Simulation summary

## PdSrH4 (Immm), +1.5% [001]/[100] shear strain
r²SCAN results
lowest optical phonon frequency at Γ (imaginary shown as negative): 106.7 cm-1
ε_∞ (isotropic average): 4.927
mean long-wavelength refractive index: 2.220